PET-MAD-S 1.6+D3(BJ) (machine-learned potential) predicts that Bi₂Sb₂Se₃Te₃ (Pm, monoclinic) has a lowest zone-centre optic mode frequency (negative when imaginary) of 37.05 1/cm.
Stillinger-Weber (force field) predicts that CdHgZnTe₃ (P3m1, trigonal) (-3.6% biaxial strain in the (0001) plane) has a lowest zone-centre optic mode frequency (negative when imaginary) of 36.21 1/cm.
PET-OMat-S (machine-learned potential) gives Mg₃PH₃ (Pm3̄m, cubic) a lowest zone-centre optic mode frequency (negative when imaginary) of -277.0 1/cm.
DFT-PBE predicts that ScInN₂ (P3m1, trigonal) (+3.6% biaxial strain in the (0001) plane, other dimensions held) has a lowest zone-centre optic mode frequency (negative when imaginary) of 126.5 1/cm.
DFT-r2SCAN predicts that niccolite (nickel arsenide) has a lowest zone-centre optic mode frequency (negative when imaginary) of 117.1 1/cm.
SevenNet-l3i5 (machine-learned potential) gives TiTaGeSi3 (C2) a lowest zone-centre optic mode frequency (negative when imaginary) of 118.9 1/cm.
PET-OMat-S (machine-learned potential) gives ThSi (thorium monosilicide) (P6₃/mmc, hexagonal) (+3% uniaxial strain along [0001]) a lowest zone-centre optic mode frequency (negative when imaginary) of 66.87 1/cm.
PET-OMat-S (machine-learned potential) gives PdNiSi₂ (Pmn2₁, orthorhombic) a lowest zone-centre optic mode frequency (negative when imaginary) of 101.2 1/cm.
MACE-MPA-0 (machine-learned potential) gives Co₃NiCu₂ (Cm, monoclinic) a lowest zone-centre optic mode frequency (negative when imaginary) of 105.3 1/cm.
DFT-PBE gives CaMgSi (calcium magnesium silicide) (Pnma, orthorhombic) (+2.4% uniaxial strain along [001]) a lowest zone-centre optic mode frequency (negative when imaginary) of 120.6 1/cm.
DFT-PBE predicts that Mg₂HfZrO₆ (P4/mmm, tetragonal) has a lowest zone-centre optic mode frequency (negative when imaginary) of -252.8 1/cm.
DFT-PBE predicts that SrTiO₃ (STO) (R3m, rhombohedral) has a lowest zone-centre optic mode frequency (negative when imaginary) of 122.1 1/cm.
MACE-MPA-0 (machine-learned potential) gives Ta3Fe3S8 (R-3m) a lowest zone-centre optic mode frequency (negative when imaginary) of -150.3 1/cm.
SevenNet-0 (machine-learned potential) gives Pb₂HfTiS₆ (Pmm2, orthorhombic) (remark: doubtful: it relaxed to a cell whose proportions differ from the given one's by over 8%) a lowest zone-centre optic mode frequency (negative when imaginary) of -26.35 1/cm.
MACE-MPA-0 (machine-learned potential) gives a sheet of ZrSnS₄ (+2% uniaxial strain in its plane, at right angles to a shortest lattice vector, other dimensions held) a lowest zone-centre optic mode frequency (negative when imaginary) of 47.71 1/cm.
DFT-PBEsol gives LaScInN₃ (Imm2, orthorhombic) (on the lattice of YScInN3) a lowest zone-centre optic mode frequency (negative when imaginary) of 101.6 1/cm.
PET-MAD-S 1.6 (machine-learned potential) predicts that L21 AuAgZn₂ has a lowest zone-centre optic mode frequency (negative when imaginary) of 90.23 1/cm.
SevenNet-l3i5 (machine-learned potential) predicts that Sr₂LaTaO₆ (Pmm2, orthorhombic) has a lowest zone-centre optic mode frequency (negative when imaginary) of -30.97 1/cm.
DFT-PBE gives Ba₃SiSe (P3m1, trigonal) (on the lattice of Sr3SiSe) a lowest zone-centre optic mode frequency (negative when imaginary) of 43.92 1/cm.
PET-OMAD-S (machine-learned potential) predicts that InGaSe₂ (P4/mmm, tetragonal) (+4.5% biaxial strain in the (001) plane) has a lowest zone-centre optic mode frequency (negative when imaginary) of -45.72 1/cm.
revPBE+D3(BJ) predicts that HgZnSTe (R3m, rhombohedral) (at 4 GPa) has a lowest zone-centre optic mode frequency (negative when imaginary) of 34.79 1/cm.
DFT (LDA) predicts that 1T-tin(IV) selenide (-2.25% uniaxial strain along [1-100], other dimensions held) has a lowest zone-centre optic mode frequency (negative when imaginary) of 129.7 1/cm.
DFT (LDA) gives CuBiTe₂ (R3m, rhombohedral) a lowest zone-centre optic mode frequency (negative when imaginary) of 15.12 1/cm.
DFT (LDA) predicts that Ge₂As₂Te₅ (P3̄m1, trigonal) (+2.4% biaxial strain in the (0001) plane) has a lowest zone-centre optic mode frequency (negative when imaginary) of -78.05 1/cm.
DFT (LDA) predicts that BaCuSeF (P4/nmm, tetragonal) has a lowest zone-centre optic mode frequency (negative when imaginary) of 11.60 1/cm.
DFT-PBEsol gives SnSiO₄ (Cmmm, orthorhombic) (+0.75% biaxial strain in the (010) plane) a lowest zone-centre optic mode frequency (negative when imaginary) of 147.8 1/cm and an average electronic part of the relative permittivity of 4.145.
DFT-PBEsol predicts that Al₄PAs₃ (Pmm2, orthorhombic) (+3% biaxial strain in the (001) plane, other dimensions held) has a lowest zone-centre optic mode frequency (negative when imaginary) of 89.73 1/cm.
SevenNet-l3i5+D3(BJ) (machine-learned potential) gives CaZrO3 (P3m1) (-2% biaxial strain in the (0001) plane) a lowest zone-centre optic mode frequency (negative when imaginary) of 160.9 1/cm.
SevenNet-0 (machine-learned potential) predicts that InGa₃As₃Sb (Amm2, orthorhombic) (+1.5% shear strain between [010] and [100]) has a lowest zone-centre optic mode frequency (negative when imaginary) of 49.70 1/cm.
PET-OMat-S (machine-learned potential) predicts that Cd₃Zn₂S₄Se (R3m, rhombohedral) has a lowest zone-centre optic mode frequency (negative when imaginary) of 30.92 1/cm.
SCAN gives hexagonal-diamond Ge (P63/mmc) (remark: doubtful: the k-mesh, or the interpolation on it, may be too coarse) a lowest zone-centre optic mode frequency (negative when imaginary) of 56.62 1/cm.
DFT-PBE predicts that SrLaZnSbO₆ (F4̄3m, cubic) has a lowest zone-centre optic mode frequency (negative when imaginary) of -218.9 1/cm, an average electronic part of the relative permittivity of 4.806, a polarization-averaged long-wavelength refractive index of 2.192 and a Δn (ne − no) of 0.000.